Relaxed structures from a DFT study of interstitial B in Zn2SnO4 (P4122)

They can include metastable forms and reference structures, such as a clean host or a free molecule. Learned potentials proposed many of the starting structures, and made any amorphous part.

A periodic cell (BO64Sn16Zn32, charge +3), relaxed in r2SCAN with forces of up to 0.27 eV/Å left:
113
Lattice="6.133 6.133 -8.6148 6.133 -6.133 -8.6148 -6.133 6.133 -8.6148" pbc="T T T"
Zn 4.753 6.122 -23.688
O 4.498 3.178 -21.587
O 4.545 6.057 -21.585
O 7.696 3.192 -21.469
Zn 6.135 4.767 -21.538
O 2.842 4.659 -19.46
Sn 7.511 3.026 -19.405
O 6.158 4.548 -19.448
O 6.176 1.521 -19.319
O 2.908 1.624 -19.294
O 9.062 1.59 -19.293
O 2.939 7.726 -19.296
Zn 4.568 4.543 -18.302
O 1.554 0.07 -17.304
O 1.595 2.921 -17.272
O 7.724 2.92 -17.327
O 1.26 6.093 -17.267
Sn 3.095 7.605 -17.253
O 1.646 9.107 -17.325
O 4.558 0.049 -17.189
O 10.694 0.039 -17.158
Zn -0.008 1.355 -17.211
Sn 3.074 1.419 -17.225
Zn 6.127 1.358 -17.229
Sn 9.176 1.389 -17.217
O 4.494 6.171 -17.188
Zn 0.046 7.975 -17.161
O 4.547 2.922 -17.142
Zn 7.694 4.535 -16.136
Zn 1.592 4.383 -15.964
O 3.214 1.563 -15.151
O 3.16 7.682 -15.204
Zn 4.729 -0.004 -15.103
O 6.066 1.544 -15.141
O 9.331 1.549 -15.147
O -0.057 1.551 -15.112
Sn 4.715 3.052 -15.07
Zn 4.745 6.113 -15.072
O -0.064 7.724 -15.148
O 3.203 -1.582 -15.002
Sn -1.448 3.029 -15.031
O -0.07 4.54 -14.993
O 3.233 4.552 -14.968
O 6.078 4.566 -15.028
Zn -1.304 6.139 -14.993
Sn -1.473 9.198 -15.017
O -0.081 10.679 -15.018
Zn 7.683 1.608 -14.055
Zn 1.568 1.542 -13.993
Zn 1.553 7.666 -13.97
Zn 6.157 -1.387 -13.13
O 4.574 -2.919 -13.015
O 7.676 -0.074 -12.977
O -1.589 3.197 -12.98
O 4.586 3.198 -12.998
O -1.544 6.074 -12.957
O 4.57 6.079 -12.975
Sn 9.194 -1.453 -12.938
Sn 3.062 -1.449 -12.944
O 1.576 -0.071 -12.871
O 4.616 -0.116 -12.931
O 7.721 3.222 -12.852
Zn 0.006 4.72 -12.88
Sn 3.09 4.683 -12.895
Zn 6.138 4.775 -12.936
O 1.573 6.044 -12.867
O 7.608 -2.856 -12.772
O 1.604 3.181 -12.831
Zn -1.497 1.549 -11.858
Zn 4.611 1.547 -11.863
Zn 4.559 7.686 -11.851
Zn -1.572 7.663 -11.807
Zn 7.677 0.199 -11.06
O 2.842 -1.585 -10.888
O -3.19 4.596 -10.865
Zn 1.366 -0.029 -10.776
Sn 1.451 3.038 -10.772
Sn 7.602 3.153 -10.796
O 0.072 4.527 -10.816
O 2.933 4.536 -10.837
O 6.197 4.604 -10.816
Zn 1.374 6.103 -10.771
O 6.167 -4.453 -10.694
Sn 7.582 -3.02 -10.7
O 0.083 1.527 -10.691
O 2.991 1.547 -10.662
O 6.257 1.588 -10.677
O 6.172 -1.397 -10.267
Zn 4.235 -1.862 -9.687
Zn -1.541 4.574 -9.699
Zn 4.566 4.616 -9.714
B 6.178 -0.485 -9.201
O 4.917 -0.093 -8.709
O 1.66 0.019 -8.671
O 1.58 2.892 -8.703
O 1.551 6.168 -8.683
Zn 0.011 1.343 -8.612
Sn 3.063 1.456 -8.62
O 4.548 -3.279 -8.48
O -1.565 2.912 -8.549
O 4.527 2.933 -8.515
Zn 1.544 4.553 -7.588
Zn -4.58 4.649 -7.503
O 3.247 1.494 -6.574
O -0.069 1.549 -6.534
Sn -1.457 3.047 -6.485
O -0.089 4.547 -6.5
O 3.244 -1.558 -6.396
O 3.161 4.503 -6.376
Zn 1.526 1.563 -5.381
Sn 3.077 -1.408 -4.321
O 1.573 -0.032 -4.252
Zn 1.359 0.068 -2.177

A periodic cell (BO64Sn16Zn32, charge +1), relaxed in r2SCAN with forces of up to 0.34 eV/Å left:
113
Lattice="6.133 6.133 -8.6148 6.133 -6.133 -8.6148 -6.133 6.133 -8.6148" pbc="T T T"
Zn 4.76 6.103 -23.784
O 6.108 4.565 -23.625
O 4.504 6.017 -21.815
O 4.555 3.193 -21.609
O 7.738 3.19 -21.481
Zn 6.124 4.833 -21.537
Zn 4.277 7.608 -20.675
O 2.925 4.565 -19.527
O 6.263 4.585 -19.467
Sn 7.577 3.033 -19.423
O 2.927 1.601 -19.308
O 6.179 1.563 -19.34
O 9.057 1.567 -19.311
O 2.667 7.758 -19.334
B 5.215 7.042 -19.02
Zn 4.58 4.437 -18.477
O 4.769 6.446 -17.812
O 1.553 0.089 -17.292
O 7.684 0.069 -17.301
O 7.695 2.938 -17.344
O 1.583 2.965 -17.322
O 1.668 6.197 -17.279
Sn 3.055 7.666 -17.298
O 1.551 9.102 -17.298
O 4.553 0.086 -17.187
O 10.691 0.092 -17.185
Zn 6.125 1.394 -17.242
Sn 3.05 1.454 -17.239
Sn 9.177 1.45 -17.24
O 4.535 2.972 -17.174
Zn 0.064 7.49 -17.209
Zn 7.711 4.526 -16.123
Zn 1.556 4.591 -16.146
O 3.197 1.627 -15.174
O 6.053 1.618 -15.16
O 9.302 1.61 -15.185
O 3.278 7.646 -15.227
Zn 4.749 0.035 -15.089
O -0.06 1.575 -15.146
Sn -1.441 3.067 -15.092
Sn 4.688 3.118 -15.103
O 6.019 4.663 -15.089
O -0.014 7.676 -15.117
O 3.193 -1.567 -15.017
O 6.067 -1.543 -15.043
O -0.042 4.544 -14.99
O 3.215 4.617 -14.99
Zn -1.348 6.122 -15.031
Sn -1.375 9.188 -15.049
Zn 4.723 6.203 -14.894
Zn 1.542 1.554 -14.003
Zn 7.662 1.573 -14.021
Zn 1.586 7.66 -13.99
O 4.544 -2.924 -13.031
Sn 9.163 -1.465 -12.999
Sn 3.06 -1.434 -12.957
O 4.555 -0.054 -13.013
O -1.636 3.169 -13.031
O 4.551 3.23 -13.031
O 7.683 -2.926 -12.852
Zn 6.122 -1.363 -12.934
O 7.687 -0.054 -12.912
O 7.64 3.236 -12.859
Zn -0.008 4.694 -12.894
Sn 3.054 4.686 -12.898
Zn 6.128 4.774 -12.927
O -1.557 6.026 -12.943
O 1.557 6.049 -12.853
O 4.544 6.077 -12.908
O 1.587 -0.034 -12.822
O 1.581 3.167 -12.776
Zn 4.566 1.563 -11.903
Zn -1.568 7.667 -11.862
O 2.981 -1.619 -10.873
O -3.243 4.553 -10.85
Sn 7.571 -3.041 -10.775
O 6.2 -1.54 -10.842
Zn 7.46 0.044 -10.804
Sn 7.434 3.12 -10.766
O 0.071 4.496 -10.792
O 2.954 4.575 -10.827
O 6.142 4.644 -10.824
Zn 1.349 6.126 -10.767
O 6.197 -4.533 -10.717
Zn 1.64 -0.091 -10.679
O 2.98 1.584 -10.655
O 6.091 1.59 -10.694
Sn 1.527 3.096 -10.701
O 0.332 1.457 -10.329
Zn 4.61 -1.566 -9.685
Zn -1.584 4.597 -9.708
Zn 4.574 4.596 -9.647
Zn 6.133 -4.712 -8.625
O 1.729 0.027 -8.581
Sn 3.21 1.431 -8.589
O 1.694 2.94 -8.638
O 4.549 -3.202 -8.543
O 4.663 0.03 -8.537
O 4.631 2.938 -8.508
O -1.564 2.952 -8.534
Zn 0.324 1.415 -8.254
Zn -4.586 4.61 -7.556
Zn 1.568 4.615 -7.533
O 3.268 1.555 -6.516
Sn -1.447 3.111 -6.478
O 3.212 -1.575 -6.368
O -0.065 1.586 -6.389
O 3.199 4.478 -6.432
Zn 1.651 1.56 -5.33
Sn 3.046 -1.451 -4.302
O 1.563 -0.059 -4.251
Zn -1.556 1.593 -3.209
Zn 1.39 0.032 -2.156

A periodic cell (BO64Sn16Zn32, charge -1), relaxed in r2SCAN:
113
Lattice="6.133 6.133 -8.6148 6.133 -6.133 -8.6148 -6.133 6.133 -8.6148" pbc="T T T"
Zn 4.747 6.109 -23.683
O 6.064 4.559 -23.587
O 4.562 3.225 -21.589
O 4.557 6.074 -21.578
Sn 3.069 4.701 -21.518
Zn 6.118 4.73 -21.527
O 7.727 3.178 -21.44
Zn 4.554 7.692 -20.469
O 2.909 4.575 -19.45
Sn 7.56 3.055 -19.375
O 6.169 4.534 -19.442
O 2.901 7.798 -19.365
O 6.196 1.545 -19.32
O 2.934 1.573 -19.309
O 9.066 1.575 -19.286
Zn 4.553 4.559 -18.291
O 1.442 6.549 -17.613
O 1.585 9.159 -17.372
O 7.71 0.034 -17.275
O 1.566 2.729 -17.299
O 7.695 2.9 -17.305
Sn 3.083 7.68 -17.31
O 4.596 0.018 -17.169
O 10.708 0.087 -17.158
Zn 0.012 1.346 -17.21
Sn 3.079 1.348 -17.237
Zn 6.14 1.358 -17.23
Sn 9.194 1.427 -17.218
O 4.471 6.21 -17.202
O 4.541 2.894 -17.142
B 0.713 5.56 -17.003
Zn 7.657 4.562 -16.161
Zn 1.523 10.707 -16.114
Zn 1.585 4.217 -15.909
O 3.203 1.537 -15.151
O 9.316 1.569 -15.15
O -0.063 7.73 -15.159
O 3.158 7.727 -15.231
Zn 4.757 -0.031 -15.065
O -0.073 1.547 -15.095
O 6.075 1.536 -15.133
Sn 4.707 3.026 -15.066
Zn 4.702 6.121 -15.124
Sn -1.478 9.2 -15.059
O 3.197 -1.593 -14.984
O 9.32 -1.551 -14.966
Sn -1.471 3.04 -15.021
O 6.036 4.563 -15.045
Zn -1.31 6.139 -15.048
O 3.235 4.486 -14.943
O -0.116 4.467 -14.743
Zn 1.546 1.534 -13.961
Zn 7.688 1.597 -14.008
Zn 1.539 7.675 -14.015
O 4.54 -2.953 -13.012
Zn 6.14 -1.443 -12.964
O 4.575 -0.092 -12.983
O -1.712 3.176 -12.968
O 4.564 3.211 -13.004
Zn 6.107 4.799 -12.966
O 4.531 6.093 -13.012
Sn 3.064 -1.45 -12.907
O 1.552 -0.099 -12.866
O 7.691 -0.052 -12.937
O 7.674 3.265 -12.897
Sn 3.059 4.688 -12.898
O -1.57 6.096 -12.941
O 1.574 6.084 -12.852
O 7.709 -2.914 -12.818
O 1.588 3.189 -12.826
Zn -0.032 4.755 -12.81
Zn 4.471 1.564 -11.898
Zn -1.561 7.711 -11.839
Zn 4.569 7.675 -11.847
Zn 7.401 0.136 -10.995
O 6.209 -1.563 -10.887
O -3.21 4.613 -10.886
O 6.172 4.641 -10.872
O 2.947 -1.602 -10.829
Zn 1.323 0.002 -10.779
O 2.833 1.536 -10.814
O 6.121 1.698 -10.839
Sn 7.552 3.155 -10.833
O 0.078 4.555 -10.799
O 2.921 4.565 -10.841
Zn 1.407 6.128 -10.758
O 6.179 -4.538 -10.726
Sn 7.58 -3.055 -10.734
O 0.005 1.579 -10.712
Sn 1.444 3.033 -10.749
Zn 4.598 -1.652 -9.728
Zn -1.567 4.582 -9.734
Zn 4.577 4.642 -9.712
Zn 5.944 1.748 -8.775
O 1.374 -0.028 -8.711
O 1.601 2.857 -8.692
O -4.563 6.121 -8.687
Sn 3.073 1.233 -8.617
Zn -0.016 1.377 -8.614
O 4.54 -3.222 -8.492
O 5.492 -0.354 -8.496
O -1.557 2.969 -8.545
O 4.582 3.127 -8.492
Zn 1.579 4.515 -7.56
O -0.098 1.55 -6.511
Sn -1.45 3.054 -6.461
O 3.199 -1.539 -6.419
O 3.21 1.595 -6.417
O -0.057 4.535 -6.423
Zn 1.544 1.591 -5.386
Sn 3.046 -1.38 -4.348
O 1.533 -0.029 -4.271
Zn 1.367 0.044 -2.18

A periodic cell (BO64Sn16Zn32, atomic moments summing to 0.7 μB), relaxed in r2SCAN with forces of up to 0.26 eV/Å left:
113
Lattice="6.133 6.133 -8.6148 6.133 -6.133 -8.6148 -6.133 6.133 -8.6148" pbc="T T T"
Zn 4.762 6.125 -23.673
O 6.077 4.567 -23.604
O 4.557 3.216 -21.572
O 4.565 6.068 -21.572
Sn 3.061 4.706 -21.508
Zn 6.135 4.759 -21.505
O 7.715 3.189 -21.438
Zn 4.573 7.684 -20.448
Sn 7.567 3.042 -19.372
O 2.898 4.59 -19.443
O 6.2 4.551 -19.412
O 6.199 1.543 -19.315
O 2.924 1.564 -19.322
O 9.076 1.569 -19.286
O 2.886 7.737 -19.34
Zn 4.56 4.545 -18.302
O 1.327 6.546 -17.489
O 1.626 9.187 -17.378
O 7.707 0.043 -17.275
Sn 3.084 1.347 -17.25
O 1.593 2.75 -17.327
O 7.715 2.91 -17.304
Sn 3.072 7.645 -17.288
O 4.592 0.017 -17.173
Zn 0.003 1.355 -17.223
Zn 6.136 1.361 -17.229
Sn 9.198 1.42 -17.213
O 4.54 2.892 -17.164
O 4.483 6.194 -17.209
O 10.703 0.059 -17.149
B 0.412 5.596 -17.087
Zn 7.687 4.545 -16.143
Zn 1.45 4.245 -16.013
O 3.2 1.535 -15.166
O -0.043 7.749 -15.163
O 3.162 7.704 -15.221
Zn 4.756 -0.02 -15.069
O -0.058 1.554 -15.103
O 6.058 1.555 -15.146
O 9.325 1.555 -15.143
Sn 4.673 3.045 -15.099
O 6.028 4.568 -15.074
Zn 4.692 6.117 -15.122
O 9.329 -1.589 -14.964
Sn -1.465 3.029 -15.012
O 3.143 4.493 -15.01
Zn -1.28 6.143 -14.965
Sn -1.445 9.212 -15.008
O -0.11 4.476 -14.726
Zn 1.566 1.527 -13.98
Zn 7.672 1.575 -14.032
Zn 1.562 7.673 -13.988
O 4.547 -2.96 -13.027
Zn 6.137 -1.435 -12.969
O 4.574 -0.088 -12.981
O 4.541 3.213 -13.037
Zn 6.099 4.777 -12.975
O 4.522 6.072 -13.034
Sn 3.074 -1.459 -12.924
O 7.685 -0.058 -12.933
O -1.685 3.174 -12.949
O 7.68 3.247 -12.911
Sn 3.037 4.681 -12.938
O -1.58 6.097 -12.935
O 7.724 -2.933 -12.845
O 1.58 -0.082 -12.843
O 1.599 3.152 -12.801
Zn -0.046 4.732 -12.781
O 1.557 6.071 -12.845
Zn 4.53 1.566 -11.913
Zn 4.563 7.661 -11.87
Zn -1.557 7.701 -11.814
Zn 7.424 0.125 -10.969
O 6.211 -1.552 -10.885
Sn 7.573 3.149 -10.859
O 2.922 4.548 -10.857
O -3.204 4.597 -10.887
O 6.168 4.62 -10.866
Sn 7.579 -3.06 -10.761
O 2.95 -1.606 -10.839
Zn 1.393 -0.024 -10.763
O 6.144 1.701 -10.801
O 0.075 4.545 -10.785
Zn 1.406 6.122 -10.756
O 6.168 -4.537 -10.733
O 0.058 1.538 -10.689
O 2.951 1.543 -10.666
Sn 1.444 3.037 -10.746
Zn 4.596 -1.751 -9.77
Zn -1.569 4.57 -9.71
Zn 4.561 4.652 -9.73
O 1.607 0.025 -8.667
Zn 6.084 1.917 -8.707
O 1.58 2.908 -8.675
O -4.578 6.143 -8.702
Zn -0.005 1.333 -8.616
Sn 3.062 1.445 -8.594
O -1.563 2.937 -8.555
O 4.553 -3.24 -8.489
O 5.188 -0.185 -8.545
O 4.497 3.024 -8.5
Zn -4.576 4.617 -7.502
Zn 1.56 4.569 -7.529
O -0.074 1.539 -6.545
O 3.264 1.516 -6.53
Sn -1.443 3.046 -6.48
O 3.224 -1.548 -6.405
O -2.928 4.537 -6.377
O -0.065 4.54 -6.418
Zn 1.544 1.565 -5.399
Sn 3.045 -1.395 -4.341
O 1.533 -0.045 -4.284
Zn 1.354 0.038 -2.187

A periodic cell (BO64Sn16Zn32, charge +3), relaxed in r2SCAN with forces of up to 0.22 eV/Å left:
113
Lattice="6.133 6.133 -8.6148 6.133 -6.133 -8.6148 -6.133 6.133 -8.6148" pbc="T T T"
Zn 4.791 6.2 -23.669
O 4.58 3.161 -21.66
Sn 3.08 4.691 -21.552
O 4.588 6.066 -21.607
O 7.699 3.182 -21.452
Zn 6.149 4.738 -21.529
O 2.92 4.566 -19.476
Sn 7.584 3.058 -19.368
O 6.199 4.555 -19.434
O 2.929 1.565 -19.305
O 6.221 1.553 -19.31
O 9.076 1.573 -19.289
O 2.873 7.61 -19.259
Zn 4.578 4.544 -18.315
O 7.738 0.067 -17.256
O 1.589 2.882 -17.344
O 7.728 2.931 -17.302
O 1.523 9.04 -17.345
O 4.584 0.038 -17.17
Zn 0.025 1.386 -17.239
Sn 3.093 1.403 -17.235
Zn 6.15 1.359 -17.225
Sn 9.219 1.455 -17.219
O 4.446 6.152 -17.166
Sn 2.98 7.541 -17.18
O 10.736 0.093 -17.146
O 4.552 2.919 -17.143
O 1.256 6.179 -16.979
Zn 1.781 4.354 -16.158
Zn 7.671 4.546 -16.153
B -0.003 6.132 -16.174
O -0.052 4.882 -15.369
O -0.099 7.398 -15.261
O 3.21 1.577 -15.163
O 9.395 1.645 -15.16
Zn 4.767 -0.027 -15.085
O 6.09 1.538 -15.14
O -0.019 1.687 -15.142
Sn 4.733 3.036 -15.074
Sn -1.404 3.161 -15.138
Zn 4.741 6.101 -15.072
O 3.145 7.693 -15.145
Sn -1.467 9.257 -15.093
O 9.351 -1.546 -15
O 3.248 4.539 -14.967
O 6.088 4.557 -15.011
O -0.035 10.653 -15.043
Zn 7.723 1.527 -14.061
Zn 1.587 1.549 -13.984
Zn 1.578 7.651 -13.933
O -1.475 3.27 -13.061
O 4.555 -2.95 -13.02
Zn 6.14 -1.412 -12.972
O 4.574 -0.094 -13
O 4.566 3.207 -13.01
O 4.557 6.066 -12.968
O 7.724 -2.935 -12.85
Sn 3.071 -1.459 -12.94
O 1.574 -0.076 -12.875
O 7.712 -0.081 -12.936
O 7.769 3.167 -12.875
Sn -3.066 4.646 -12.872
Sn 3.071 4.683 -12.906
Zn 6.13 4.768 -12.926
O 1.535 6.027 -12.864
O 1.565 3.209 -12.824
Zn -0.015 4.768 -12.758
O -1.571 6.052 -12.833
Zn -1.528 1.534 -11.856
Zn 4.547 1.541 -11.945
Zn -1.54 7.73 -11.759
Zn 4.573 7.688 -11.845
O 2.944 -1.572 -10.857
Zn 7.49 0.005 -10.906
O 6.213 1.574 -10.851
Sn 7.578 -3.076 -10.791
O 6.229 -1.544 -10.835
Zn 1.391 -0.024 -10.779
Sn 7.622 3.063 -10.839
O -3.168 4.5 -10.832
O 2.937 4.545 -10.841
O 6.219 4.541 -10.831
O 6.197 -4.565 -10.726
O 0.065 1.54 -10.703
O 2.979 1.547 -10.658
Sn 1.448 3.045 -10.747
O 0.089 4.552 -10.743
Zn 1.419 6.128 -10.717
Zn 4.606 -1.58 -9.761
Zn 4.581 4.694 -9.74
Zn -1.535 4.542 -9.638
Zn 5.97 1.853 -8.954
O 1.615 0.036 -8.655
O 1.555 2.907 -8.688
O -4.558 6.182 -8.686
O 4.567 -3.151 -8.553
Zn -0.061 1.342 -8.635
Sn 3.023 1.455 -8.607
O 4.861 0.105 -8.468
O -1.642 2.873 -8.534
O 4.471 2.995 -8.528
Zn -4.545 4.597 -7.554
Zn 1.55 4.577 -7.537
O -0.093 1.523 -6.544
O 3.148 1.657 -6.549
Sn -1.456 3.041 -6.473
O 3.235 -1.506 -6.362
O -2.937 4.533 -6.394
O -0.07 4.523 -6.431
Zn 4.318 0.174 -6.11
Zn 1.443 1.557 -5.337
O 1.594 -0.083 -4.253
Zn 1.371 0.004 -2.154

A periodic cell (BO160Sn40Zn80, charge +3), relaxed in r2SCAN:
281
Lattice="6.133 12.266 -8.6148 6.133 12.266 8.6148 12.266 -6.133 -8.6148" pbc="T T T"
Zn 17.035 6.136 -15.077
O 18.352 7.712 -15.118
O 16.823 3.218 -13.019
O 16.848 6.089 -12.983
O 16.817 9.346 -12.974
Sn 15.347 4.729 -12.948
O 13.827 6.075 -12.868
Zn 18.404 10.874 -12.867
O 19.991 9.347 -12.834
O 13.846 9.354 -12.845
Zn 16.847 7.686 -11.823
Zn 13.848 0.207 -11.059
O 15.221 4.58 -10.867
O 15.19 10.702 -10.852
Sn 13.73 3.149 -10.802
O 12.32 4.586 -10.814
Zn 13.646 6.172 -10.786
Sn 13.698 9.215 -10.771
Sn 19.847 9.193 -10.76
O 12.325 10.714 -10.829
O 18.474 10.697 -10.804
Zn 19.784 12.271 -10.762
Sn 13.733 -3.011 -10.703
O 12.397 1.584 -10.685
O 15.22 1.615 -10.671
O 12.322 7.715 -10.72
O 15.189 7.715 -10.692
O 18.471 7.696 -10.712
O 18.467 13.833 -10.715
O 21.329 13.855 -10.698
Zn 16.872 4.614 -9.697
Zn 10.684 4.659 -9.721
Zn 10.705 10.713 -9.703
Zn 16.837 10.716 -9.7
B 12.322 -0.48 -9.212
O 11.068 -0.086 -8.721
O 13.525 -0.033 -8.663
O 13.916 2.989 -8.708
O 13.832 6.208 -8.679
O 7.71 9.08 -8.698
O 13.844 9.068 -8.703
O 7.7 12.343 -8.681
O 13.835 12.329 -8.669
O 19.974 12.343 -8.675
O 19.98 15.195 -8.7
Zn 12.265 -4.775 -8.592
Sn 15.377 1.507 -8.625
O 10.697 6.211 -8.551
O 16.835 6.205 -8.55
Zn 12.264 7.541 -8.617
Zn 18.411 7.509 -8.615
Sn 9.198 7.591 -8.617
Sn 15.335 7.58 -8.625
O 10.709 12.325 -8.558
O 16.828 12.34 -8.585
Zn 12.275 13.638 -8.612
Zn 18.399 13.648 -8.625
Sn 15.327 13.711 -8.622
Sn 21.48 13.709 -8.633
Zn 12.319 1.846 -8.537
O 10.672 2.956 -8.521
O 10.691 9.075 -8.531
O 16.822 9.062 -8.548
O 16.814 15.202 -8.538
Zn 13.812 10.71 -7.552
Zn 19.975 10.713 -7.592
Zn 7.671 4.609 -7.54
Zn 13.843 4.675 -7.482
Zn 7.702 10.718 -7.536
Zn 19.947 16.831 -7.547
Zn 13.86 -1.735 -7.339
O 9.407 1.504 -6.588
O 15.428 1.584 -6.583
O 21.62 13.853 -6.559
O 9.318 -4.561 -6.525
O 12.21 1.606 -6.526
Zn 10.882 6.152 -6.458
Zn 17.035 6.15 -6.456
O 6.077 7.707 -6.515
O 9.342 7.716 -6.545
O 12.208 7.703 -6.52
O 15.474 7.718 -6.546
O 18.346 7.721 -6.504
Sn 4.712 9.214 -6.479
Sn 10.836 9.208 -6.461
Sn 16.955 9.201 -6.489
O 18.327 10.708 -6.498
Zn 10.895 12.265 -6.454
Zn 16.997 12.281 -6.505
O 12.215 13.829 -6.517
O 15.481 13.838 -6.544
O 18.323 13.835 -6.525
O 9.341 13.862 -6.534
Sn 16.959 15.344 -6.472
Zn 17.016 18.407 -6.463
Sn 10.814 -3.092 -6.408
O 12.192 -1.576 -6.38
O 9.382 -1.544 -6.389
Zn 10.957 0.019 -6.364
Sn 10.803 3.091 -6.399
O 9.312 4.537 -6.369
O 6.066 4.572 -6.398
O 12.196 4.567 -6.411
O 15.479 4.568 -6.367
O 6.083 10.713 -6.41
O 9.345 10.7 -6.374
O 12.215 10.703 -6.401
O 15.48 10.703 -6.393
Sn 10.856 15.33 -6.449
O 12.205 16.846 -6.411
O 15.466 16.821 -6.378
O 18.339 16.836 -6.407
O 21.606 16.829 -6.393
Zn 19.961 13.889 -5.474
Zn 7.691 1.554 -5.384
Zn 7.697 7.704 -5.39
Zn 13.822 7.694 -5.396
Zn 7.703 13.815 -5.354
Zn 13.833 13.826 -5.397
Zn 19.928 19.968 -5.371
Zn 13.832 1.567 -5.342
Zn 18.427 10.898 -4.505
O 4.529 3.196 -4.392
O 10.664 3.204 -4.363
O 16.81 3.212 -4.392
O 4.547 6.08 -4.36
O 10.687 6.073 -4.37
O 16.837 6.091 -4.354
O 10.694 9.339 -4.39
O 16.862 9.384 -4.385
O 10.709 12.211 -4.357
O 19.959 12.209 -4.368
O 10.707 15.479 -4.38
O 16.834 15.477 -4.391
O 16.83 18.347 -4.36
O 10.703 18.356 -4.362
Zn 6.129 -1.372 -4.306
Sn 9.199 -1.42 -4.299
O 10.713 -0.052 -4.33
O 13.834 -0.064 -4.258
O 7.704 -0.049 -4.264
Sn 9.179 4.716 -4.293
Sn 15.333 4.717 -4.295
Zn 6.129 4.767 -4.311
Zn 12.259 4.775 -4.293
O 7.683 6.087 -4.25
O 13.829 6.084 -4.254
Sn 9.209 10.832 -4.302
Sn 15.334 10.842 -4.34
Zn 6.146 10.89 -4.309
Zn 12.268 10.896 -4.316
O 13.85 12.219 -4.254
O 16.887 12.179 -4.317
Sn 9.22 16.972 -4.269
Zn 12.27 17.032 -4.306
Sn 15.331 16.975 -4.315
Zn 18.392 17.043 -4.327
O 13.83 18.346 -4.255
O 7.703 3.205 -4.233
O 13.838 3.221 -4.226
O 7.713 9.34 -4.218
O 13.855 9.339 -4.237
O 19.883 9.429 -4.155
O 7.709 12.205 -4.245
O 13.858 15.465 -4.221
O 19.997 15.475 -4.237
Zn 4.648 7.716 -3.276
Zn 16.872 13.839 -3.25
Zn 4.584 1.547 -3.227
Zn 10.706 1.564 -3.187
Zn 10.679 7.692 -3.238
Zn 16.841 7.704 -3.243
Zn 10.719 13.825 -3.23
Zn 10.718 19.97 -3.228
Zn 16.838 19.976 -3.239
O 15.117 10.702 -2.278
Zn 7.51 0.006 -2.151
Sn 7.554 3.07 -2.155
Sn 13.698 3.073 -2.153
O 6.17 4.569 -2.218
O 9.039 4.566 -2.232
O 12.313 4.564 -2.212
O 15.185 4.572 -2.233
O 2.863 4.665 -2.244
Zn 13.629 6.123 -2.152
Sn 13.648 9.172 -2.178
O 6.201 10.704 -2.212
O 9.064 10.689 -2.233
O 12.315 10.701 -2.209
Zn 7.527 12.267 -2.152
Zn 13.627 12.262 -2.168
Sn 13.703 15.345 -2.162
O 9.07 16.825 -2.216
O 12.335 16.841 -2.207
O 15.195 16.824 -2.242
Zn 13.646 18.424 -2.162
Sn 13.7 21.493 -2.151
O 2.935 1.642 -2.058
O 6.186 1.569 -2.096
O 9.047 1.585 -2.075
Zn 7.505 6.136 -2.145
O 6.186 7.704 -2.079
O 9.05 7.706 -2.064
O 12.299 7.676 -2.1
O 15.204 7.746 -2.058
O 18.448 7.824 -2.076
Sn 7.572 9.204 -2.148
O 9.079 13.843 -2.068
O 12.354 13.827 -2.087
O 12.33 19.989 -2.102
O 15.193 19.995 -2.072
O 15.255 13.849 -2.048
O 18.449 10.876 -1.66
Zn 4.583 4.566 -1.076
Zn 10.697 4.584 -1.081
Zn 16.84 4.58 -1.087
Zn 16.495 10.43 -1.061
Zn 10.697 10.707 -1.076
Zn 10.727 16.843 -1.066
O 7.7 2.932 -0.085
O 13.798 6.186 -0.06
O 7.704 9.062 -0.078
O 13.865 9.077 -0.098
O 7.71 12.326 -0.05
O 13.953 12.3 -0.058
O 7.722 15.183 -0.082
O 13.853 15.205 -0.083
O 13.837 18.472 -0.061
Sn 3.086 1.423 0.014
O 1.605 2.938 -0.043
O 4.479 6.187 0.047
O 7.676 6.197 -0.047
Zn 6.14 7.517 0.012
Zn 12.24 7.517 0.004
Sn 15.301 7.528 0.021
Sn 9.189 7.568 0.008
Zn 12.283 13.629 -0.004
Sn 9.213 13.696 0.001
Sn 15.329 13.757 -0.01
Zn 12.272 19.791 -0.006
O 4.548 2.944 0.09
O 10.683 6.192 0.06
O 16.828 6.191 0.056
O 16.812 9.003 0.137
O 4.577 9.09 0.089
O 10.684 9.062 0.086
O 10.725 12.329 0.057
O 10.705 15.188 0.081
O 10.71 18.464 0.053
O 10.698 21.336 0.07
Zn 7.69 4.573 1.071
Zn 7.694 10.71 1.075
Zn 13.822 10.69 1.114
O 6.054 7.702 2.098
O 9.327 7.719 2.075
O 12.198 7.709 2.097
O 12.231 13.833 2.08
O 9.339 13.854 2.081
Sn 10.843 15.327 2.141
Zn 10.897 18.413 2.139
Zn 4.759 6.14 2.168
Sn 4.708 9.22 2.167
Sn 10.82 9.208 2.155
O 6.079 10.715 2.217
O 9.337 10.706 2.239
O 12.207 10.704 2.208
Zn 10.89 12.268 2.157
O 9.332 16.807 2.22
O 3.234 4.572 2.265
Zn 7.687 7.704 3.24
Zn 7.687 13.837 3.236
O 10.684 9.354 4.223
O 10.701 12.218 4.247
Sn 9.195 10.849 4.308
Zn 6.137 10.904 4.312
Sn 9.212 16.95 4.264
O 7.699 9.363 4.39
O 7.702 12.247 4.384
O 6.196 10.74 6.406
O 9.058 10.718 6.376
Zn 7.504 12.31 6.458
